Formula  System  Theory  Remark  Ga 2p BE shift vs. mean Ga BE of the defect-free film [eV]
amorphous InGaZnO4  Ga atom (with a share of the trapped electrons; neighbours O at 1.84, 1.91 and 1.91 Å; nearest metal In at 2.64 Å; 1.71 Å from the defect) at an O vacancy holding one H (charge -1; as H on metal; the missing O was bonded to 1 In, 1 Ga and 1 Zn; nearest metals In at 1.6 Å, Ga at 1.7 Å, Zn at 2.5 Å, Zn at 2.7 Å and Ga at 3.7 Å)  HSE06 ΔSCF on r2SCAN geometries  not checked against measurements; a learned potential made the glass; metals trap two of the electrons, and in HSE06 such forms are almost never as stable as charge +1; without the cell's charged background, about 0.2 eV higher per unit of positive charge  -0.14